Q: What does r2SCAN + T-matrix give for Sn on C's site in 3C-SiC (F-43m) (neutral) (remark: not checked against measurements)?
A: The frequency of resonant phonon scattering is 4.0 THz.

Task: estimate the B3LYP-D4/C-PCM result for the third intermediate in the aqueous cleavage of the Si-N bond of Si(NH2)3-N(SiH3)2 (a cluster model of silicon nitride) by water (helped by NH3) (3 further explicit waters, etchant at 1 mol/L, associative path; at this point: adduct).
Answer: Si–N_LG distance (LG: leaving group) 1.868 Å, new Si–O bond length 1.624 Å and angle between the newly formed bond and the leaving-group bond 95 deg

Q: What does LAK on r2SCAN geometries give for an O atom (bonded to 2 In, 1 Ga and 1 Zn; 2.82 Å from the defect) at interstitial H (charge -1; as a hydroxyl; nearest metals In at 2.6 Å, In at 2.6 Å, Ga at 2.7 Å, Ga at 2.8 Å and In at 2.8 Å) in a-InGaZnO₄ (low density, 5.24 g/cc) (remark: such values missed their lab check; a learned potential made the glass; metals trap two of the electrons, and in HSE06 such forms are almost never as stable as charge +1)?
A: The ¹⁷O quadrupolar coupling constant C_Q is -1.82 MHz.

Q: What does r2SCAN+rVV10 give for SiH₃ on fluorinated m-HfO₂(1̄11), surface F density 18.3 × 10¹⁴ cm⁻² (intact molecule, surface coverage 0.76 nm^-2) (remark: the surface is metastable, as it has a lower form; a bond of the surface opens)?
A: The minimum Si-F distance between adsorbate Si and surface F is 1.67 Å and the largest adsorption-induced change in Si-H bond length is -0.018 Å.

Q: What does PBE0-D3(BJ)//ωB97X-D3(BJ) give for the gas-phase dissociative electron attachment e⁻ + SiCl2(py) → SiCl(py) + Cl⁻ (py: pyridine) (remark: not checked against measurements)?
A: The thermodynamic threshold (T = 0 K) is 0.46 eV.

Task: estimate the ωB97X-D3(BJ) result for the saddle point for the gas-phase SiF₄ + Si₂H₆ → SiHF₃ + SiH₃SiH₂F ligand-exchange reaction (reaction path with spin multiplicity 1).
Answer: magnitude of the imaginary vibrational frequency 275 cm⁻¹, Si-Si bond length, additional bond between the reaction partners 2.76 Å, MBO of the additional inter-reactant Si–Si bond 0.22 and net Hirshfeld charge on the first reactant moiety -0.16 e

Task: estimate the scalar-relativistic r2SCAN result for a neutral Ta atom interacting with a neutral Ir atom in vacuum (lowest electronic state found, relative to the separated-atom limit) (remark: not checked against measurements).
Answer: interaction energy at a separation of 0.45 Å 7420.0 eV, interaction energy at a separation of 0.5 Å 5216.9 eV, interaction energy at a separation of 0.6 Å 2631.1 eV, interaction energy at a separation of 0.7 Å 1425.7 eV, interaction energy at a separation of 0.8 Å 806.5 eV and interaction energy at a separation of 0.9 Å 467.7 eV

Q: What does r2SCAN+rVV10 give for the etch step (*O)3Si(OH) + HCl(g) → (*O)3SiCl + H2O(g) (HCl replacing OH) on OH-covered amorphous SiO₂ (4.1 nm⁻²) (Si site with initial Si–O bond lengths of 1.60, 1.63, 1.64 and 1.64 Å, cell area 1.45 nm²) (remark: one patch of a glass that a learned potential made; one site of one small amorphous model; the surface is metastable, as it has a lower form)?
A: The Bader charge of the reacting Si at the TS is 3.30 e, the Bader charge of the reacting O at the TS is -1.36 e, the Bader charge of the reacting Cl at the TS is -0.71 e and the Bader charge of the reacting H at the TS is 0.65 e.

Q: What does PBEsol + Landauer transport give for interstitial C at the asymmetric 52.2° grain boundary (3 -4 0)/(2 -11 10) (Σ75) in fcc Rh (site ranked 1 of 141 from the most stable by a learned potential, 0.92 solute atoms per nm²) (remark: the same calculation in r2SCAN missed its lab check on pure metals' clean boundaries)?
A: The solute-induced increase in specific grain boundary resistance is 0.001 fΩ m², the resistance-area product is 0.424 fΩ m², the mean electron reflectance with the (3 4̄ 0) grain as the incident side is 49.8 %, the mean electron reflectance with the (2 1̄1 10) grain as the incident side is 49.2 % and the conductance per area from the Landauer formula is 1.168 ×10¹⁵ S/m².

Task: estimate the harmonic transition-state theory on RPBE//rev-vdW-DF2 result for CHCHCHCHC(ads) → CHCHCH(ads) + CHC(ads) on mixed-terminated (Al/Ni) NiAl(110).
Answer: log10 of the forward rate coefficient in s⁻¹ at 200 °C -3.2, log10 of the forward rate coefficient in s⁻¹ at 300 °C -0.4, log10 of the forward rate coefficient in s⁻¹ at 400 °C 1.6 and log10 of the backward rate constant in site⁻¹ s⁻¹ at 300 °C and unit coverages 7.5

Task: estimate the PBE0-D3(BJ)//ωB97X-D3(BJ) (ωB97X-V for some structures) result for the gas-phase reaction MoOF4 + Si(NH2)4 → MoO(NHSi(NH2)3)F3 + HF (second reactant: a molecular model of an amino group; surface modeled: silicon nitride) (remark: not checked against measurements; the new group bends back onto the metal, which a surface may not allow).
Answer: ΔH of reaction at 298 K -22.9 kJ/mol

Task: estimate the ωB97M-V/SMD//B3LYP-D4 result for the aqueous cleavage of the Si-Si bond of SiH(GeH3)(SiH3)-SiH3 (a cluster model of SiGe) by OH⁻ (3 further explicit waters, etchant at 1 mol/L, associative path) (remark: this method missed its lab check).
Answer: Gibbs free energy of association of the separated reactants into the reactant complex at 25 °C 34.3 kJ/mol, G_rel of the 1st TS (forming Si–O bond, 25 °C, zero at separated reactants) 50.9 kJ/mol, G(first intermediate, adduct) − G(separated reactants) at 25 °C 23.2 kJ/mol, ΔG_TS2 (Si-Si breaking, T = 25 °C, relative to the free reactants) 61.0 kJ/mol, free energy of intermediate 2, with the bond cleaved and a new group on the centre, relative to the isolated reactants at 25 °C 43.9 kJ/mol and ΔGPC relative to isolated reactants (T = 25 °C) -57.2 kJ/mol

Q: What does r2SCAN+rVV10 give for wurtzite GaN with 12.5% Zn and 12.5% Sn on the cation sublattice (zero pressure, one Ga₃₆Zn₆Sn₆N₄₈ SQS) (remark: not checked against measurements)?
A: The √(C33^D/ρ) is 7.57 km/s.

Task: estimate the rev-vdW-DF2 result for PtF₃ adsorbed at the (011) face of PtSi with Si termination (axis convention b < a < c) (remark: this method missed its lab check on binding energies; some starts fell apart, so it may be short-lived).
Answer: harmonic Gibbs free energy of adsorption at 10 Pa and 200 °C -3.85 eV, harmonic Gibbs free energy of adsorption at 10 Pa and 300 °C -3.58 eV and harmonic Gibbs free energy of adsorption at 10 Pa and 400 °C -3.30 eV

Task: estimate the ωB97X-D3(BJ) result for gaseous CoCp2 (name: bis(cyclopentadienyl)cobalt) (remark: a ground state's spin is unsure).
Answer: Hirshfeld charge on Co 0.12 e, Hirshfeld partial charge on each cyclopentadienyl group -0.06 e, Hirshfeld spin population on the Co atom 0.85 and Hirshfeld spin population on each cyclopentadienyl ligand 0.08

Q: What does HSE06 on r2SCAN geometries give for an In atom (neighbours O at 2.08, 2.10, 2.14, 2.20 and 2.25 Å; nearest metal Zn at 3.11 Å; 5.16 Å from the defect) at an O vacancy (charge +1; the missing O was bonded to 2 In and 2 Zn; nearest metals In at 1.7 Å, Zn at 2.2 Å, Zn at 2.5 Å, In at 2.6 Å and Zn at 2.9 Å) in indium zinc oxide (amorphous, 1 In per 2 Zn) (remark: not checked against measurements; a learned potential made the glass; it may ionize in a larger cell; this method's Ga and In couplings were 30 to 70% too small in two measured radicals; the isotropic part lacks core polarization; this form is never the stable one in HSE06)?
A: The Fermi contact term for ¹¹⁵In is 25.8 MHz, the principal hyperfine parameter Aii of ¹¹⁵In (smallest in magnitude) is 25.3 MHz, the middle eigenvalue of the In-115 hyperfine matrix (ordered by magnitude) is 25.6 MHz and the A_max(¹¹⁵In) (hyperfine principal value of largest magnitude) is 26.6 MHz.